DFT results

r2SCAN+U run on AgFe(CO3)2 in R-3 finished: mean Bader basin volume (Ag) = 18.1 Å³, mean Bader basin volume (Fe) = 7.7 Å³, mean Bader basin volume (C) = 3.1 Å³, mean Bader basin volume (O) = 12.8 Å³
DFT-r2SCAN run on K2CrF8 in C2/m finished: energy above hull = 32 meV/atom, cohesive energy = 3.60 eV/atom, density = 2.50 g/cm³
r2SCAN+rVV10 shifted to the HSE06 gap run on AsS2 in C2 finished: refractive index at 589 nm (perpendicular to the ab plane) = 2.67, refractive index at 589 nm (along b) = 2.95, refractive index at 589 nm (along a) = 3.23
DFT-r2SCAN run on TiCoNiGa in F-43m finished: electrons per atom (filled shells, Ti 3d) = 3.0, band centre from the Fermi level (filled shells, Ti 3d) = -2.49 eV, electrons per atom (filled shells, Co 3d) = 7.8, band centre from the Fermi level (filled shells, Co 3d) = -2.49 eV, electrons per atom (filled shells, Ni 3d) = 8.8, band centre from the Fermi level (filled shells, Ni 3d) = -2.77 eV
r2SCAN+rVV10 run on Na3Pa2NpSe6 in C2/m finished: resistivity times mean free path along worst axis = 377 ×10⁻¹⁶ Ω m², spin polarisation of current = 100 %
DFT-r2SCAN run on Sc5Ir4Ga in P4/mmm finished: electrons per atom (filled shells, Sc 3d) = 1.9, band centre from the Fermi level (filled shells, Sc 3d) = -2.99 eV, electrons per atom (filled shells, Ir 5d) = 8.1, band centre from the Fermi level (filled shells, Ir 5d) = -3.25 eV, electrons per atom (filled shells, Ga 4s) = 1.2, band centre from the Fermi level (filled shells, Ga 4s) = -6.86 eV
r2SCAN shifted to the HSE06 gap with spin–orbit coupling run on BiCuMgS3 in P21/m finished: refractive index at long wavelengths = 3.59, electronic permittivity = 12.9, refractive index at 589 nm = 4.10, birefringence at long wavelengths = 0.727, birefringence at 589 nm = 1.610, onset of direct absorption at 1 per μm = 0.71 eV
r2SCAN+rVV10 shifted to the HSE06 gap run on NaZnAsSe3 in P21/m finished: refractive index at 589 nm (along c) = 2.96, refractive index at 589 nm (perpendicular to the bc plane) = 3.89, refractive index at 589 nm (along b) = 4.52
r2SCAN with spin–orbit coupling run on KAsBrF3 in P-1 finished: r2SCAN gap with the coupling = 4.38 eV
DFT-r2SCAN run on ZrCo4Au in F-43m finished: plasma frequency = 3.78 eV, rms Fermi velocity = 2.70 ×10⁵ m/s, resistivity times mean free path = 11.1 ×10⁻¹⁶ Ω m², spin polarisation of current = 41 %
DFT-r2SCAN run on La4AuIn3 in P4/mmm finished: nearest neighbours (La–Au) = 3.26 Å, nearest neighbours (La–In) = 3.44 Å
DFT-r2SCAN run on Pt3CuAs8 in R-3 finished: states at the Fermi level = 0.31 per eV per atom